We ran PBE0-D3(BJ)//ωB97X-D3(BJ) on cleavage of the AlH(PH₃)–H bond in gas-phase AlH₂(PH₃) (remark: not checked against measurements) and found that its bond cleavage energy at 0 K is 2.42 eV.

We ran B2GP-PLYP-D3(BJ)//ωB97X-D3(BJ) on the gas-phase dissociation RhF(CO)2 → Rh(CO)2 + F (remark: not checked against measurements) and found that its bond cleavage energy at 0 K is 4.34 eV.

When the gas-phase dissociation Zr(NH2)2(NMe2)2 → Zr(NH2)(NMe2)2 + NH2 is calculated with PBE0-D3(BJ)//ωB97X-D3(BJ) (remark: not checked against measurements), the bond cleavage energy at 0 K is 4.09 eV.

We ran PBE0-D3(BJ)//ωB97X-D3(BJ) on the gas-phase dissociation Ru(CO)3(N2) → Ru(CO)2(N2) + CO (remark: not checked against measurements) and found that its bond cleavage energy at 0 K is 1.80 eV.

We ran PBE0-D3(BJ)//ωB97X-D3(BJ) on the gas-phase dissociation tBuSH → CH3C(CH2)(CH3)SH + H (parent molecule: tert-butanethiol) (remark: not checked against measurements) and found that its bond cleavage energy at 0 K is 4.11 eV.

We ran PBE0-D3(BJ)//ωB97X-D3(BJ) on cleavage of the Fe(CO)₃–PH₃ bond in gas-phase Fe(CO)₃(PH₃) (remark: not checked against measurements; a ground state's spin is unsure) and found that its bond cleavage energy at 0 K is 1.22 eV.

When the gas-phase dissociation HfCl(NMe2)3 → Hf(NMe2)3 + Cl is calculated with B2GP-PLYP-D3(BJ)//ωB97X-D3(BJ) (remark: not checked against measurements), the bond cleavage energy at 0 K is 5.72 eV.

We ran PBE0-D3(BJ)//ωB97X-D3(BJ) on cleavage of the TiOI–I bond in gas-phase TiOI₂ (remark: not checked against measurements) and found that its bond cleavage energy at 0 K is 2.99 eV.

When the gas-phase dissociation Ni(C2Me2)(CO)2 → Ni(CO)2 + MeC≡CMe (C2Me2: 2-butyne) is calculated with ωB97M-V//ωB97X-D3(BJ) (remark: not checked against measurements), the bond cleavage energy at 0 K is 1.49 eV.

We ran PBE0-D3(BJ)//ωB97X-D3(BJ) on the gas-phase dissociation MoCl(NH2) → MoCl + NH2 (remark: not checked against measurements) and found that its bond cleavage energy at 0 K is 3.31 eV.

When cleavage of the SiCl₂I–F bond in gas-phase SiFCl₂I is calculated with ωB97M-V//ωB97X-D3(BJ) (remark: not checked against measurements), the bond cleavage energy at 0 K is 6.48 eV.

When the gas-phase dissociation Ga(MeCp) → Ga + MeCp is calculated with B2GP-PLYP-D3(BJ)//ωB97X-D3(BJ) (remark: not checked against measurements), the bond cleavage energy at 0 K is 3.64 eV.

When the gas-phase dissociation Si(NMe2) → Si + NMe2 is calculated with ωB97M-V//ωB97X-D3(BJ) (remark: not checked against measurements), the bond cleavage energy at 0 K is 3.94 eV.

We ran PBE0-D3(BJ)//ωB97X-D3(BJ) on cleavage of the TaOBr–Br bond in gas-phase TaOBr₂ (remark: not checked against measurements; a ground state's spin is unsure) and found that its bond cleavage energy at 0 K is 4.54 eV.

We ran B2GP-PLYP-D3(BJ)//ωB97X-D3(BJ) on cleavage of the CoCl₂–OH bond in gas-phase CoCl₂(OH) (remark: not checked against measurements) and found that its bond cleavage energy at 0 K is 1.75 eV.

When the gas-phase dissociation Te(NCO)2 → Te(NCO) + NCO is calculated with ωB97M-V//ωB97X-D3(BJ) (remark: not checked against measurements), the bond cleavage energy at 0 K is 2.45 eV.